Simulation summary

Compound & System & Method & Shortest Cu–Mo interatomic distance [Å] & Bader-analysis charge state of the copper solute (negative = electrons gained) [e] & Solute-induced expansion normal to the boundary (relative to the clean boundary) [Å] \\
\hline
Cu in the Σ11 (113) symmetric grain boundary with a [1-10] tilt axis in bcc Mo & dopant on Mo site, 1.01 dopant atoms/nm² & r2SCAN & 2.49 & -0.65 & -0.05 \\